First-principles data

crystal	space group	case	method	remark	result
Mg4Se3S	Pm-3m	-	DFT (PBE)	-	highest zone-centre vibration of the computed cell 226.7 cm⁻¹; energy of mixing from MgS and MgSe in the Fm-3m structure 15.88 meV/atom
Ga2AsCl	Pmn21	(010) surface, 8.4 Å film	DFT (PBEsol)	doubtful: the cell's symmetry or starting geometry may have kept it from a lower structure	work function 5.4 eV
ilmenite FeO3Ti	R-3, No. 148	-	DFT (PBE)	-	net moment 0.8 μB per atom
ordered GeSe1.5S0.5	C2, No. 5	-	DFT (PBEsol)	-	hole mass (harmonic mean over directions) 0.426 m_e; energy of mixing from GeSe2 and GeS2 in the I-42d structure 2.702 meV/atom